DFT results

Q: What does DD-PBE0 on HSE06 geometries give for a substitutional niobium dopant in c-Si (charge 0, spin 1/2, about D2d symmetry, nucleus: Si with 4 Si at 2.35 to 2.36 Å, 3.84 Å from the atom with the most spin, mean of 4 alike)?
A: The Voronoi spin population of the atom is 0.000 electrons.